SnGe3(110) surface (space group No. 25) (H-capped slab of thickness 7.1 Å) was studied in GGA-PBEsol, where its E_vac − E_VBM equals 4.98 eV.

Within HSE06 hybrid DFT, the (010) surface of PbO2 (space group Pnnm) (12.5 Å film) is found to have a calculated Eg (direct) of 1.178 eV.

Within vdW-DF, Bi incorporated on the Te sublattice in SrLaAgSTe2 (space group No. 63) (substitution level 1/12) (remark: doubtful) is found to have a net magnetic moment of the simulation cell (spin only) of 0.293 μB and a largest single-site spin moment (m_max) of 0.126 μB.

orthorhombic nickel germanide(010) surface (6.9 Å slab) was studied in r2SCAN meta-GGA, where its average nearest-neighbor distance equals 2.312 angstrom, its slab thickness between the outermost nuclei equals 5.117 angstrom and its minimum atomic pair distance r_min equals 2.300 angstrom.

Ag3AsO3 (space group No. 161) was studied in AM05 (remark: doubtful: it includes the strain energy of another functional's geometry), where its formation energy per atom equals -0.44 eV per atom.

A neutral C interstitial in HfZr3Al2C2 (space group No. 156) (32-atom supercell) was studied in LAK, where its DOS near EF (about ±0.4 eV) equals 0.379 states/eV per atom.

Within rSCAN, LaPd4AlIn (space group No. 119) is found to have a DOS near EF (about ±0.4 eV) of 0.411 states/eV per atom.

Within HSE06 hybrid DFT, As substituting for Sb in Mg2Pt5Sb (space group Pbam) (1 in 4) is found to have a DOS near EF (about ±0.4 eV) of 0.281 states/eV per atom.